DFT results

formula  system  method  ground-state q_Bader(Y) [e]  Δq_Bader(Y) relative to the pristine bulk [e]
C-type yttrium(III) oxide  vacancy–H defect pair (V_Y–H_i), charge -2, on the Y site with 6 O at 2.25 to 2.33 Å, atom: Y with 6 O at 2.15 to 2.39 Å, 3.4 Å from the defect  r²SCAN  2.20  -0.01